When MnFe2Co3 (P2/m, monoclinic) is calculated with DFT-PBEsol, the ⟨d⟩ from the Co site to its 12 NNs is 2.430 Å.